DFT results

Q: What does BEEF-vdW give for TaPt2Ag in I4/mmm, no. 139?
A: The resistivity times mean free path, ρλ (in the basal plane) is 23.60 10⁻¹⁶ Ω m² and the resistivity times mean free path, ρλ (along c) is 19.35 10⁻¹⁶ Ω m².

Task: estimate the vdW-DF2 result for NiCu in P-6m2, no. 187.
Answer: resistivity times mean free path, ρλ (in the basal plane) 6.168 10⁻¹⁶ Ω m² and resistivity times mean free path, ρλ (along c) 11.45 10⁻¹⁶ Ω m²

Q: What does DFT-PBEsol give for TiAu2Zn in I4/mmm, no. 139 (on the lattice of TiPd2Zn)?
A: The resistivity times mean free path, ρλ (in the basal plane) is 11.62 10⁻¹⁶ Ω m² and the resistivity times mean free path, ρλ (along c) is 13.18 10⁻¹⁶ Ω m².

Q: What does DFT-PBEsol give for MgLaPd2 in R-3m, no. 166?
A: The resistivity times mean free path, ρλ (in the basal plane) is 12.83 10⁻¹⁶ Ω m², the resistivity times mean free path, ρλ (along c) is 28.80 10⁻¹⁶ Ω m², the Poisson's ratio (Hill average) is 0.327, the longitudinal speed of sound in a polycrystal is 3.960 km/s, the transverse speed of sound in a polycrystal is 2.010 km/s and the elastic Debye temperature is 242.8 K.